Ti9Ru15Ge8 in F-43m | r²SCAN | rigidity modulus: 118 GPa | E-modulus: 303 GPa
TlGeAsO6(11-21) surface in P321, no. 150 | r2SCAN+rVV10 | χ (semilocal DFT): 6.71 eV | ionization potential (semilocal DFT): 7.95 eV
Sc17SnSe18S18 in P1, no. 1 | HSE06 | theoretical electronic band gap: 0.82 eV
BaVO3 in Pm-3m, no. 221 | r²SCAN | calculated density: 6.43 g/cm³ | decomposition energy ΔE_d (compound minus competing phases): 78 meV atom⁻¹ | cohesive energy: 5.99 eV atom⁻¹